1. Sc8Se5S [Immm, #71]: MACE-MPA-0 (machine-learned potential) transverse speed of sound in a polycrystal 2.851 km/s, elastic Debye temperature 339.9 K
2. SrCaHgP2 [Cmc21, #36]: PBEsol transverse speed of sound in a polycrystal 2.452 km/s, elastic Debye temperature 280.7 K
3. Ba3MgCd3Au4 [Cm]: SevenNet-0 (machine-learned potential) transverse speed of sound in a polycrystal 1.151 km/s, elastic Debye temperature 126.7 K
4. KRbAsOF5 [Imm2, #44]: SevenNet-l3i5 (machine-learned potential) transverse speed of sound in a polycrystal 1.481 km/s, elastic Debye temperature 187.8 K